[r2SCAN on r2SCAN+rVV10 geometries] hydroxylated (-111) surface of monoclinic HfO2 (2.3 terminal OH/nm², 2.3 bridging OH/nm², 2.3 H2O/nm²), surface O atom (bonded to H and Hf; accepting an H bond from N, donating an H bond to O; level with the adsorbate-free surface's top heavy atom) beside reacted Zr(NMe2)4 (turned into C8H26N4Zr (with H2 from the slab, on O)), θ = 0.76 nm⁻² (remark: other products may be lower): O Bader charge (ground state) = -1.30 e, O Bader charge (core-hole state, incl. hole charge) = -0.83 e
[r2SCAN on r2SCAN+rVV10 geometries] amorphous SiO2 terminated with 2.1 OSiMe3 and 2.1 OH per nm², O atom (in C7H6O; bonded to C, and to Si of the surface) of reacted benzaldehyde (turned into C8H9O (with CH3 from the slab, on Si)), θ = 0.69 nm⁻² (remark: one small patch, and a learned potential made the glass; the surface is metastable, as it has a lower form; other products may be lower): O Bader charge (ground state) = -1.39 e, O Bader charge (core-hole state, incl. hole charge) = -0.79 e, adsorbate's uptake of Bader electrons in response to core ionisation (overstates the charge transfer) = 0.33